{"formula": "V₂MoO₅", "sg": "#13", "xc": "r2SCAN+U", "formation energy from the elements [eV per atom]": -2.29}